At the DFT (r2SCAN) level, Sc₈FeSn₂ (space group Immm, orthorhombic) shows a nearest neighbours (Sc–Fe) of 2.48 Å and a nearest neighbours (Sc–Sn) of 3.12 Å. At the r²SCAN+rVV10 level, C30H22Co2N4O10 (space group P-1) shows a shear modulus of 8.8 GPa, a Young's modulus of 23.0 GPa, a Poisson ratio of 0.31, a density of 1.86 g/cm³, a hydrostatic bulk modulus of 18.1 GPa and a universal anisotropy index of 2.4. According to DFT (r2SCAN), CsLi₂Br₂Cl (space group Cmcm, orthorhombic) has a r2SCAN gap without the coupling of 5.55 eV. At the r²SCAN+rVV10 level, C₆H₇ClIN (space group Pca2₁, orthorhombic) shows an energy above hull of 182 meV/atom, a cohesive energy of 4.53 eV/atom, a density of 1.99 g/cm³ and a formation energy with spin-orbit coupling of -0.141 eV/atom.